[PET-OMAD-S (machine-learned potential)] rhombohedral N7 Nb2 Ta2 Ti3 (#160), pressure: 12 GPa: volume = 9.6 Å³ per atom
[HSE06@PBE] F1 Ge1 H6 P1, two-dimensional (2D) nanosheet (remark: doubtful): VBM depth below vacuum = 8.40 eV
[DFT-PBE] cubic Co2 Hg1 Ti1 (#225): lowest optical phonon frequency at Γ (imaginary shown as negative) = 183.5 cm-1
[PET-OMAD-S (machine-learned potential)] Bi1 Sb1 Te3, two-dimensional (2D) nanosheet, under an in-plane biaxial strain of +1.5%: lowest optical phonon frequency at Γ (imaginary shown as negative) = 41.12 cm-1